When a surface O atom (bonded to 2 Hf, and to Al of the adsorbate; 0.2 Å below the adsorbate-free surface's top heavy atom) beside intact adsorbed AlCl3 on surface-fluorinated monoclinic HfO2(001) bearing 7.6 bridging fluorine atoms per square nanometer (coverage 0.95 per nm²) is calculated with r²SCAN+rVV10 (remark: one of several forms of this termination; the surface is metastable, as it has a lower form), the smallest bond length d(O–Hf) is 2.03 angstrom, the largest bond length d(O–Hf) is 2.06 angstrom and the O(surface)-Al(adsorbate) bond distance is 1.77 angstrom.